DFT results

Task: estimate the r2SCAN+rVV10 result for the reaction Hf(NMe2)4 → Hf(NMe2)3* + NMe2* (Hf(NMe2)4 = tetrakis(dimethylamido)hafnium) on hydroxylated hexagonal La2O3(0001), with 10.0 OH per nm² (1.20 nm² cell) (remark: this method missed its lab check on barriers; a lower path may exist; the slab has a lower form; the surface has many forms, and lower ones may exist).
Answer: transition-state energy (relative to the separated reactants) -0.71 eV

Task: estimate the rev-vdW-DF2//r2SCAN+rVV10 result for the reaction O-[C6H11]* + MoCl5 → O-MoCl4* + [C6H11]Cl* at a full inhibitor layer of 3-hexyne (bound by hexyne + H* → C6H11*; 2.8 per nm²), less one molecule per cell, on OH-covered wurtzite CoO(0001) (5.7 bridging OH/nm²) as a model for the native oxide on Co (1.40 nm² cell) (remark: not checked against measurements; an unconfirmed saddle; its electronic state is in doubt; this method nearly closes the oxide's gap).
Answer: transition-state energy (relative to the separated reactants) -0.29 eV and activation barrier (from the adsorbed state) 2.23 eV

Task: estimate the optB88-vdW//r2SCAN+rVV10 result for the reaction CCTBA → C12H9Co2O6* + H* (by C-H scission; CCTBA = dicobalt hexacarbonyl tert-butylacetylene) at a full inhibitor layer of butanethiol (bound by BuSH → C4H9S* + ½ H2; 5.7 per nm²) on bare Ru(0001) (1.57 nm² cell) (remark: not checked against measurements; a surface atom is drawn up, over an unknown barrier; from a constrained structure, not a true saddle).
Answer: transition-state energy (relative to the separated reactants) 5.46 eV, activation barrier (from the adsorbed state) 6.38 eV and shift of the transition-state energy by the inhibitor (inhibited less uninhibited surface, each at its best site) 11.04 eV

Q: What does r2SCAN+rVV10 give for the reaction Mo(MeCp)(CO)2(NO) → Mo(MeCp)(CO)(NO)* + CO (Mo(MeCp)(CO)2(NO) = dicarbonyl(methylcyclopentadienyl)(nitrosyl)molybdenum) at a full inhibitor layer of (dimethylamino)trimethylsilane (bound by SiMe3(NMe2) + H* → SiC3H9* + C2H7N; 2.8 per nm²), less one molecule per cell, on non-crystalline SiO$_{2}$ with 4.1 surface OH groups per square nanometer (1.45 nm² cell) (remark: not checked against measurements; an unconfirmed saddle; one patch of a glass that a learned potential made; the slab has a lower form)?
A: The transition-state energy (relative to the separated reactants) is 1.06 eV, the activation barrier (from the adsorbed state) is 1.78 eV and the shift of the transition-state energy by the inhibitor (inhibited less uninhibited surface, each at its best site) is 0.26 eV.

Task: estimate the optB88-vdW//r2SCAN+rVV10 result for the reaction [C2H4S2]H* + Hf(NMe2)4 → [C2H4S2]Hf(NMe2)3* + HNMe2 (Hf(NMe2)4 = tetrakis(dimethylamido)hafnium) at a full inhibitor layer of 1,2-ethanedithiol (bound by ethanedithiol + OH* → C2H5S2* + H2O; 3.3 per nm²), less one molecule per cell, on non-crystalline HfO$_{2}$ with 6.7 surface OH groups per square nanometer (1.19 nm² cell) (remark: not checked against measurements; one patch of a glass that a learned potential made).
Answer: transition-state energy (relative to the separated reactants) -1.00 eV, reaction energy (from the separated reactants to the adsorbed products) -1.68 eV and reaction energy (from the separated reactants to the separated products) -0.93 eV

Q: What does r2SCAN+rVV10 give for the reaction [C2H3O2]* + HfCpCl3 → Cl* + [C2H3O2]Hf(C5H5)Cl2* (HfCpCl3 = trichloro(cyclopentadienyl)hafnium) at a full inhibitor layer of acetic acid (bound by AcOH → C2H3O2* + ½ H2; 6.7 per nm²) on bare Cu(111) surface (1.48 nm² cell) (remark: not checked against measurements)?
A: The transition-state energy (relative to the separated reactants) is 0.21 eV, the activation barrier (from the adsorbed state) is 0.65 eV and the reaction energy (from the separated reactants to the adsorbed products) is -1.06 eV.

Q: What does r2SCAN+rVV10 give for the reaction [C11H19O2]* + Ru(EtCp)2 → EtCp* + [C11H19O2]Ru(EtCp)* (Ru(EtCp)2 = bis(ethylcyclopentadienyl)ruthenium) at a full inhibitor layer of 2,2,6,6-tetramethyl-3,5-heptanedione (enol) (bound by Hthd → C11H19O2* + ½ H2; 1.7 per nm²), less one molecule per cell, on clean TiN(100) surface (1.78 nm² cell) (remark: not checked against measurements; from a constrained structure, not a true saddle; its electronic state is in doubt)?
A: The transition-state energy (relative to the separated reactants) is 4.14 eV and the activation barrier (from the adsorbed state) is 5.54 eV.

Task: estimate the rev-vdW-DF2//r2SCAN+rVV10 result for the reaction Si2Cl6 → Si(SiCl3)Cl2* + Cl* at a full inhibitor layer of aniline (bound by aniline → C6H6N* + ½ H2; 2.7 per nm²), less one molecule per cell, on bare W(110) surface (1.48 nm² cell) (remark: not checked against measurements; other bonds change too).
Answer: transition-state energy (relative to the separated reactants) -3.00 eV, shift of the transition-state energy by the inhibitor (inhibited less uninhibited surface, each at its best site) -2.44 eV and reaction energy (from the separated reactants to the adsorbed products) -3.05 eV